Simulation summary

A Ga atom (bonded to 4 O; 3.03 Å from the defect) at an O vacancy holding one H (charge +1; as H on metal; the missing O was bonded to 2 Ga and 1 Zn; nearest metals Ga at 1.8 Å, Ga at 2.0 Å, Zn at 2.7 Å, Zn at 2.9 Å and Zn at 3.2 Å) in amorphous InGaZnO4 quenched at 3 K/ps was studied in r2SCAN (remark: such values missed their lab check; a learned potential made the glass), where its ⁷¹Ga quadrupole coupling C_Q (eQV_zz/h) equals -19.7 MHz and its η_Q equals 0.43. A Ga atom (bonded to 5 O; 3.91 Å from the defect) at an O vacancy (charge 0; the missing O was bonded to 2 Ga; nearest metals Ga at 1.3 Å, Ga at 1.6 Å, Ga at 3.0 Å, Ga at 3.5 Å and Ga at 3.7 Å) in amorphous Ga2O3 was studied in HSE06 on r²SCAN geometries (remark: such values missed their lab check; a learned potential made the glass; includes a lasting rearrangement of the glass), where its ⁷¹Ga quadrupole coupling C_Q (eQV_zz/h) equals 15.0 MHz. Within r2SCAN, a Ga atom (bonded to 4 O; 1.82 Å from the defect) at an O vacancy (charge +2; the missing O was bonded to 2 Ga and 1 Zn; nearest metals Ga at 1.8 Å, Zn at 2.0 Å, Ga at 2.7 Å, Zn at 3.0 Å and Zn at 3.5 Å) in amorphous mixed oxide of indium, gallium and zinc in the atomic proportions 1:3:6 (remark: such values missed their lab check; a learned potential made the glass; includes a lasting rearrangement of the glass) is found to have a ⁷¹Ga quadrupole coupling C_Q (eQV_zz/h) of -22.2 MHz and a η_Q of 0.12.